r²SCAN+rVV10 gives InZr2S4 (P2/m) an equilibrium crystal shape (ECS) elongation of 1, a flatness of the equilibrium crystal shape of 3.274, a percentage area of the main crystallographic form in the equilibrium habit of 59 %, a ⟨γ⟩_Wulff of 0.33 J/m², an E_form (5 nm NP) of -1.423 eV atom⁻¹ and a Wulff crystal sphericity of 0.71. r²SCAN predicts that LaMnNi4 (P-6m2) has an equilibrium crystal shape (ECS) elongation of 1.02, a flatness of the equilibrium crystal shape of 1, a percentage area of the main crystallographic form in the equilibrium habit of 29 %, a ⟨γ⟩_Wulff of 1.59 J/m², an E_form (5 nm NP) of -0.046 eV atom⁻¹ and a Wulff crystal sphericity of 0.97. r²SCAN predicts that ScZr5N6 (C2/m) has an equilibrium crystal shape (ECS) elongation of 1, a flatness of the equilibrium crystal shape of 1, a ⟨γ⟩_Wulff of 1.59 J/m², an E_form (5 nm NP) of -1.821 eV atom⁻¹ and a Wulff crystal sphericity of 0.81. r²SCAN+rVV10 gives Ag2GaAlTe4 (I-4) an equilibrium crystal shape (ECS) elongation of 1.2, a flatness of the equilibrium crystal shape of 1, a percentage area of the main crystallographic form in the equilibrium habit of 43 %, a ⟨γ⟩_Wulff of 0.43 J/m², an E_form (5 nm NP) of -0.242 eV atom⁻¹ and a Wulff crystal sphericity of 0.93. r²SCAN predicts that La2TiN3 (C2/c) has an equilibrium crystal shape (ECS) elongation of 1.07, a flatness of the equilibrium crystal shape of 1.1, a percentage area of the main crystallographic form in the equilibrium habit of 21 %, a ⟨γ⟩_Wulff of 1.083 J/m², an E_form (5 nm NP) of -1.506 eV atom⁻¹ and a Wulff crystal sphericity of 0.93. r²SCAN gives Mn2CoGe (Imm2) an equilibrium crystal shape (ECS) elongation of 1.06, a flatness of the equilibrium crystal shape of 1.04, a ⟨γ⟩_Wulff of 1.252 J/m² and an E_form (5 nm NP) of 0.000 eV atom⁻¹. r²SCAN+rVV10 gives Dy3AsSe2 (Immm) an equilibrium crystal shape (ECS) elongation of 1.01, a flatness of the equilibrium crystal shape of 1.02, a ⟨γ⟩_Wulff of 0.85 J/m², an E_form (5 nm NP) of -1.857 eV atom⁻¹ and a Wulff crystal sphericity of 0.82. r²SCAN gives K2Mn2C12O12·2H2O (P2_1/c) an equilibrium crystal shape (ECS) elongation of 1.43, a flatness of the equilibrium crystal shape of 1.258, a percentage area of the main crystallographic form in the equilibrium habit of 35 %, a ⟨γ⟩_Wulff of 0.37 J/m², an E_form (5 nm NP) of -1.080 eV atom⁻¹ and a Wulff crystal sphericity of 0.86. r²SCAN+rVV10 gives KZr4Te8 (R-3m) (remark: with most of the surface rearranged) an equilibrium crystal shape (ECS) elongation of 1, a flatness of the equilibrium crystal shape of 2.63, a percentage area of the main crystallographic form in the equilibrium habit of 40 %, a ⟨γ⟩_Wulff of 0.29 J/m², an E_form (5 nm NP) of -0.992 eV atom⁻¹ and a Wulff crystal sphericity of 0.79. r²SCAN gives Ba3Ti2O6 (I4/mmm) an equilibrium crystal shape (ECS) elongation of 1, a flatness of the equilibrium crystal shape of 2.115, a percentage area of the main crystallographic form in the equilibrium habit of 48 %, a ⟨γ⟩_Wulff of 0.59 J/m², an E_form (5 nm NP) of -3.011 eV atom⁻¹ and a Wulff crystal sphericity of 0.84. r²SCAN+rVV10 gives Ag2S (P212121) (remark: with most of the surface rearranged) an equilibrium crystal shape (ECS) elongation of 1.12, a flatness of the equilibrium crystal shape of 1, a percentage area of the main crystallographic form in the equilibrium habit of 26 %, a ⟨γ⟩_Wulff of 0.638 J/m², an E_form (5 nm NP) of -0.017 eV atom⁻¹ and a Wulff crystal sphericity of 0.96. r²SCAN+rVV10 gives SbO(PO4) (C2/c) an equilibrium crystal shape (ECS) elongation of 1.01, a flatness of the equilibrium crystal shape of 1.246, a percentage area of the main crystallographic form in the equilibrium habit of 41 %, a ⟨γ⟩_Wulff of 1.27 J/m², an E_form (5 nm NP) of -1.860 eV atom⁻¹ and a Wulff crystal sphericity of 0.90. r²SCAN gives Zr3Tc2Al (P4/mmm) an equilibrium crystal shape (ECS) elongation of 1, a flatness of the equilibrium crystal shape of 1.22, a ⟨γ⟩_Wulff of 2.15 J/m², an E_form (5 nm NP) of -0.190 eV atom⁻¹ and a Wulff crystal sphericity of 0.95. r²SCAN+rVV10 gives BaInSb (Pnma) an equilibrium crystal shape (ECS) elongation of 1.02, a flatness of the equilibrium crystal shape of 1.086, a percentage area of the main crystallographic form in the equilibrium habit of 36 %, a ⟨γ⟩_Wulff of 0.61 J/m², an E_form (5 nm NP) of -0.739 eV atom⁻¹ and a Wulff crystal sphericity of 0.94. r²SCAN predicts that CaCrO4·H2O (Pbca) (remark: with most of the surface rearranged) has an equilibrium crystal shape (ECS) elongation of 1.06, a flatness of the equilibrium crystal shape of 1.081, a ⟨γ⟩_Wulff of 0.45 J/m², an E_form (5 nm NP) of -1.986 eV atom⁻¹ and a Wulff crystal sphericity of 0.95. r²SCAN gives Mn2FeB2 (P4/mbm) an equilibrium crystal shape (ECS) elongation of 1, a flatness of the equilibrium crystal shape of 1.023, a percentage area of the main crystallographic form in the equilibrium habit of 36 %, a ⟨γ⟩_Wulff of 2.76 J/m², an E_form (5 nm NP) of -0.144 eV atom⁻¹ and a Wulff crystal sphericity of 0.95. r²SCAN gives Ti4NbC4 (I4/m) an equilibrium crystal shape (ECS) elongation of 1, a flatness of the equilibrium crystal shape of 1.12, a percentage area of the main crystallographic form in the equilibrium habit of 63 %, a ⟨γ⟩_Wulff of 2.008 J/m², an E_form (5 nm NP) of -0.670 eV atom⁻¹ and a Wulff crystal sphericity of 0.81. r²SCAN gives LiCaZn2Ge2 (P-3m1) an equilibrium crystal shape (ECS) elongation of 1, a flatness of the equilibrium crystal shape of 1.2, a percentage area of the main crystallographic form in the equilibrium habit of 38 %, a ⟨γ⟩_Wulff of 0.73 J/m², an E_form (5 nm NP) of -0.322 eV atom⁻¹ and a Wulff crystal sphericity of 0.92. r²SCAN gives Ti7Te (Fm-3m) an equilibrium crystal shape (ECS) elongation of 1, a flatness of the equilibrium crystal shape of 1, a ⟨γ⟩_Wulff of 1.54 J/m² and an E_form (5 nm NP) of 0.088 eV atom⁻¹. r²SCAN+rVV10 gives stannite-type Cu2HgSiTe4 an equilibrium crystal shape (ECS) elongation of 1, a flatness of the equilibrium crystal shape of 1.15, a percentage area of the main crystallographic form in the equilibrium habit of 36 %, a ⟨γ⟩_Wulff of 0.50 J/m², an E_form (5 nm NP) of -0.019 eV atom⁻¹ and a Wulff crystal sphericity of 0.95. r²SCAN predicts that ordered Hg0.5Cd0.5 (R-3m) has an equilibrium crystal shape (ECS) elongation of 1.34, a flatness of the equilibrium crystal shape of 1, a ⟨γ⟩_Wulff of 0.39 J/m², an E_form (5 nm NP) of 0.075 eV atom⁻¹ and a Wulff crystal sphericity of 0.92. r²SCAN predicts that Sc2NiGa3 (Cm) has an equilibrium crystal shape (ECS) elongation of 1.03, a flatness of the equilibrium crystal shape of 1.18, a percentage area of the main crystallographic form in the equilibrium habit of 27 %, a ⟨γ⟩_Wulff of 1.348 J/m², an E_form (5 nm NP) of -0.489 eV atom⁻¹ and a Wulff crystal sphericity of 0.93. r²SCAN predicts that ScNi3Ga2 (P6_3/mmc) has an equilibrium crystal shape (ECS) elongation of 1, a flatness of the equilibrium crystal shape of 1.1, a percentage area of the main crystallographic form in the equilibrium habit of 40 %, a ⟨γ⟩_Wulff of 1.752 J/m², an E_form (5 nm NP) of -0.372 eV atom⁻¹ and a Wulff crystal sphericity of 0.96. r²SCAN gives ScTaN2 (P6_3/mmc) an equilibrium crystal shape (ECS) elongation of 1.2, a flatness of the equilibrium crystal shape of 1, a percentage area of the main crystallographic form in the equilibrium habit of 37 %, a ⟨γ⟩_Wulff of 2.57 J/m², an E_form (5 nm NP) of -1.650 eV atom⁻¹ and a Wulff crystal sphericity of 0.95. r²SCAN gives Ti2Ta3Mo4 (P-3m1) an equilibrium crystal shape (ECS) elongation of 1.02, a flatness of the equilibrium crystal shape of 1, a ⟨γ⟩_Wulff of 2.66 J/m², an E_form (5 nm NP) of 0.224 eV atom⁻¹ and a Wulff crystal sphericity of 0.96. r²SCAN gives Rb4CuSi2O7 (P-1) an equilibrium crystal shape (ECS) elongation of 2.26, a flatness of the equilibrium crystal shape of 1.29, a percentage area of the main crystallographic form in the equilibrium habit of 36 %, a ⟨γ⟩_Wulff of 0.42 J/m², an E_form (5 nm NP) of -2.177 eV atom⁻¹ and a Wulff crystal sphericity of 0.80. r²SCAN gives Ti8Si (I4/mmm) an equilibrium crystal shape (ECS) elongation of 1.01, a flatness of the equilibrium crystal shape of 1, a ⟨γ⟩_Wulff of 1.989 J/m², an E_form (5 nm NP) of 0.096 eV atom⁻¹ and a Wulff crystal sphericity of 0.96. r²SCAN predicts that willemite-type Zn2GeO4 (remark: with most of the surface rearranged) has an equilibrium crystal shape (ECS) elongation of 1.18, a flatness of the equilibrium crystal shape of 1, a percentage area of the main crystallographic form in the equilibrium habit of 38 %, a ⟨γ⟩_Wulff of 1.08 J/m², an E_form (5 nm NP) of -1.631 eV atom⁻¹ and a Wulff crystal sphericity of 0.94. r²SCAN+rVV10 predicts that Ag2Te2S (C2/m) has an equilibrium crystal shape (ECS) elongation of 1.14, a flatness of the equilibrium crystal shape of 1.02, a percentage area of the main crystallographic form in the equilibrium habit of 38 %, a ⟨γ⟩_Wulff of 0.357 J/m², an E_form (5 nm NP) of 0.083 eV atom⁻¹ and a Wulff crystal sphericity of 0.92. r²SCAN predicts that Sr2NiO3F (I4mm) has an equilibrium crystal shape (ECS) elongation of 1, a flatness of the equilibrium crystal shape of 1.53, a percentage area of the main crystallographic form in the equilibrium habit of 38 %, a ⟨γ⟩_Wulff of 0.803 J/m², an E_form (5 nm NP) of -2.527 eV atom⁻¹ and a Wulff crystal sphericity of 0.90. r²SCAN+rVV10 predicts that RbCdCl3 (Pnma) has an equilibrium crystal shape (ECS) elongation of 1.184, a flatness of the equilibrium crystal shape of 1.06, a percentage area of the main crystallographic form in the equilibrium habit of 24 %, a ⟨γ⟩_Wulff of 0.30 J/m², an E_form (5 nm NP) of -1.757 eV atom⁻¹ and a Wulff crystal sphericity of 0.93. r²SCAN predicts that CdCN2 (R-3m) has an equilibrium crystal shape (ECS) elongation of 1.67, a flatness of the equilibrium crystal shape of 1, a percentage area of the main crystallographic form in the equilibrium habit of 100 %, a ⟨γ⟩_Wulff of 0.41 J/m², an E_form (5 nm NP) of 0.033 eV atom⁻¹ and a Wulff crystal sphericity of 0.766.